Computed values

When SnZnAg2S4 (space group Pc) is calculated with AK13, the mean electron mass is 0.34 m_e.
We ran GGA-PBEsol on CaMoS4 (space group I41/a) and found that its mean electron mass is 0.85 m_e.
When CuSr2O2I (space group R-3m) is calculated with TASK, the mean electron mass is 1.04 m_e.
We ran r²SCAN on SnAl4As2Se (space group I-42m) and found that its mean electron mass is 0.30 m_e.
We ran vdW-DF-cx on InSbCl6 (space group P312) and found that its mean electron mass is 0.93 m_e.
We ran r²SCAN on Mg3ZnSe3Te (space group Pm) and found that its mean electron mass is 0.19 m_e.
When Cs2SI2Cl2Br2 (space group Fmmm) is calculated with r2SCAN+D3(BJ)-ATM (remark: doubtful), the mean electron mass is 0.23 m_e.
We ran GGA-PBEsol on LiY2AuO2Te2 (space group P-4m2) and found that its mean electron mass is 0.79 m_e.
We ran PBEsol+SOC on La2GaFeO6 (space group R-3) (remark: not the ground state; doubtful: the gap is so narrow that the bands may be inverted) and found that its mean electron mass is 3.32 m_e.
When SrRa2Br6 (space group P-62m) is calculated with AM05, the mean electron mass is 0.40 m_e.
When Ra4Sr2Se3S3 (space group C2) is calculated with LMBJ (remark: doubtful), the mean electron mass is 0.50 m_e.
When AlVO4 (space group Fd-3m) is calculated with GGA-PBEsol, the mean electron mass is 2.73 m_e.
We ran PBEsol+D3 on CdNa2SiSe2Te2 (space group C2) and found that its mean electron mass is 0.15 m_e.
When AlInSTe (space group Pm) is calculated with GGA-PBEsol, the mean electron mass is 0.22 m_e.
We ran LDA on Ga2CuAgO4 (space group P-6m2) and found that its mean electron mass is 0.43 m_e.
We ran MS-PBEl on Al4InAs4Sb (space group I-4m2) and found that its mean electron mass is 0.12 m_e.
We ran r2SCAN-L on ordered AlP0.6As0.4 (space group R3m) and found that its mean electron mass is 0.34 m_e.
When CsSeO4 (space group P-1) is calculated with GGA-PBEsol, the mean electron mass is 1.31 m_e.
When InGeS3 (space group C2/m) is calculated with r2SCAN+D3(BJ), the mean electron mass is 0.31 m_e.
When BaTa2O6 (space group P-31m) is calculated with LDA, the mean electron mass is 1.81 m_e.
We ran r2SCAN+D3(BJ) on KB2TaO6 (space group R-3) and found that its mean electron mass is 1.05 m_e.
We ran vdW-DF3-opt1 on MgSr2I6 (space group C2/m) and found that its mean electron mass is 0.36 m_e.
When Cd4S2SeTe (space group P-4m2) is calculated with HSE06, the mean electron mass is 0.13 m_e.
We ran r²SCAN on Li2ZnSnSeTe3 (space group Cm) and found that its mean electron mass is 0.25 m_e.